| Crystal | Space group | Case | Theory | Remark | Result |
|---|---|---|---|---|---|
| second TS in the aqueous Ga-Sb bond-breaking reaction between H3PO4 and the GaCl2(H2O)-SbH2 cluster model of GaSb | - | 3 further explicit waters, etchant at 1 mol/L, a path on which the metal first binds the new group; at this point: 2 H transfers | B3LYP-D4/C-PCM | - | Ga-Sb bond distance (bond to the leaving group) 2.620 angstrom; imaginary frequency magnitude 714 cm^-1 |
| tungstenite (WS2) | P63/mmc | complex formed by a C-for-S substitution and a C-for-S substitution, 2H polytype, at the measured lattice, charge -2, D3h symmetry, local vibrational mode: the 4th highest of 5, shared by the defect's C and C | r2SCAN | - | fractional contribution to the mode's kinetic energy from the defect's other carbon atom 0.40; KE(C)/KE(mode) for one of the defect's two C atoms 0.40; fraction of the mode's kinetic energy on a W atom 2.03 Å from the defect's C atom (largest fraction among 3 such atoms) 0.03; mode KE fraction on one W at 2.03 Å from defect C (2nd highest of 3 values) 0.03; kinetic energy fraction of the mode localised on the 3rd largest contributor of the 3 W neighbours at 2.03 Å from the defect C 0.03; angle between the c axis and the displacement of the other of the two C atoms in the defect 0 degrees |
| clean (100) facet of TiN | - | ordered monolayer of the amine C4H11N (R-NH2 → RNH2*, R = butyl), 4.48 molecules per square nanometre, with 2 in the computational cell | optB88-vdW on rev-vdW-DF2 geometries | not checked against measurements | reaction energy per molecule relative to the uncoated surface and gas-phase molecules (negative = favorable) -1.25 eV |
| H-terminated Si(110) (apart from the reaction site) | - | band of the Si-H stretch of SiH bonded to three Si (2 modes per cell) at the reacting site after the step PH3(g) → PH2* + H* (at two bonded surface atoms (bare Ge and bare Ge)), simulation cell of 1.3 nm² | PBEsol | not checked against measurements; the product may have lower forms; rough, from few k-points | total in-plane IR intensity per cell (both components added) 130 km/mol |